Simulation summary

## WSTe, free-standing 2D crystal, two layers, turned 180°, S over Te
PBE+D3(BJ) results
lattice constant a: 3.320 angstrom
mean nearest-neighbor separation: 2.522 angstrom
height difference Δz between the highest and lowest atoms: 10.47 angstrom
center-to-center interlayer distance: 7.060 angstrom

## molybdenum ditelluride (MoTe2), free-standing 2D crystal, two layers, parallel, Te over a hollow
rev-vdW-DF2 results
lattice constant a: 3.544 angstrom
mean nearest-neighbor separation: 2.732 angstrom
height difference Δz between the highest and lowest atoms: 10.73 angstrom
center-to-center interlayer distance: 7.111 angstrom

## DyIr3B2 (P6/mmm, No. 191)
DFT (PBEsol) results
lattice constant a: 5.442 angstrom
length of lattice vector c: 3.087 angstrom
crystallographic density D_x: 15.96 g/cm3
mean nearest-neighbor separation: 2.350 angstrom
average nearest-neighbor distance around Dy (CN = 20): 3.128 angstrom

## CdHgSSe (R3m)
DFT (PBE) results
lattice constant a: 4.313 angstrom
length of lattice vector c: 21.15 angstrom
crystallographic density D_x: 6.201 g/cm3
mean nearest-neighbor separation: 2.619 angstrom
average nearest-neighbor distance around Se (CN = 4): 2.685 angstrom

## MnFeCo2 (Immm)
DFT (PBE) results
lattice constant a: 2.828 angstrom
lattice parameter b: 4.065 angstrom
length of lattice vector c: 8.041 angstrom
crystallographic density D_x: 8.214 g/cm3
mean nearest-neighbor separation: 2.445 angstrom
average nearest-neighbor distance around Co (CN = 8): 2.467 angstrom

## ordered In0.5Ga0.5Te, free-standing 2D crystal, two layers, turned 180°, Te over Te
PBE+D3(BJ) results
lattice constant a: 4.184 angstrom
mean nearest-neighbor separation: 2.696 angstrom
height difference Δz between the highest and lowest atoms: 14.73 angstrom
center-to-center interlayer distance: 9.392 angstrom

## chromium diselenide (CrSe2), free-standing 2D crystal, two layers, parallel, Se over a deeper Se
rVV10 results
lattice constant a: 3.507 angstrom
mean nearest-neighbor separation: 2.511 angstrom
height difference Δz between the highest and lowest atoms: 8.835 angstrom
center-to-center interlayer distance: 5.855 angstrom

## AuInSe2, free-standing 2D crystal
PBE+D3(BJ) results
lattice constant a: 4.323 angstrom
mean nearest-neighbor separation: 2.582 angstrom
height difference Δz between the highest and lowest atoms: 3.672 angstrom

## Bi2S3, sheet, two layers, parallel, S over S
r2SCAN+D3(BJ) results
lattice constant a: 4.003 angstrom
mean nearest-neighbor separation: 2.772 angstrom
height difference Δz between the highest and lowest atoms: 16.83 angstrom
center-to-center interlayer distance: 10.21 angstrom

## HfSe2, sheet, two layers, parallel, Se over Se
PBE+D3(BJ) results
lattice constant a: 3.724 angstrom
mean nearest-neighbor separation: 2.669 angstrom
height difference Δz between the highest and lowest atoms: 9.863 angstrom
center-to-center interlayer distance: 6.696 angstrom

## B1 silver chloride
DFT (r2SCAN) results
lattice constant a: 5.541 angstrom
crystallographic density D_x: 5.597 g/cm3
mean nearest-neighbor separation: 2.770 angstrom
average nearest-neighbor distance around Ag (CN = 6): 2.770 angstrom
measured: a = 5.549 Å (chlorargyrite), density 5.56 g/cm³ (face centered cubic)

## Nb2CN (Pmm2, No. 25)
DFT (PBE) results
lattice constant a: 2.868 angstrom
lattice parameter b: 3.014 angstrom
length of lattice vector c: 5.203 angstrom
crystallographic density D_x: 7.819 g/cm3
mean nearest-neighbor separation: 2.244 angstrom
average nearest-neighbor distance around Nb (CN = 6): 2.253 angstrom

## cadmium fluoride (CdF2), free-standing 2D crystal, two layers, turned 180°, F over F
PBE+D3(BJ) results
lattice constant a: 3.524 angstrom
mean nearest-neighbor separation: 2.269 angstrom
height difference Δz between the highest and lowest atoms: 7.059 angstrom
center-to-center interlayer distance: 5.048 angstrom

## ZrSeTe, free-standing 2D crystal, two layers, turned 180°, Se over Zr
PBE+D3(BJ) results
lattice constant a: 3.816 angstrom
mean nearest-neighbor separation: 2.753 angstrom
height difference Δz between the highest and lowest atoms: 9.880 angstrom
center-to-center interlayer distance: 6.460 angstrom

## cubic LaAlO3 (Pm-3m)
DFT (PBE) results
lattice constant a: 3.812 angstrom
crystallographic density D_x: 6.409 g/cm3
mean nearest-neighbor separation: 2.064 angstrom
average nearest-neighbor distance around Al (CN = 6): 1.906 angstrom
measured: a = 3.792 Å (cubic, cubic cell); LaAlO3 (perovskite, R-3c): density 6.532 g/cm³ (from unit-cell volume)

## HgZnS2 (P63mc)
DFT (PBEsol) results
lattice constant a: 3.949 angstrom
length of lattice vector c: 13.15 angstrom
crystallographic density D_x: 6.171 g/cm3
mean nearest-neighbor separation: 2.378 angstrom
average nearest-neighbor distance around Zn (CN = 4): 2.365 angstrom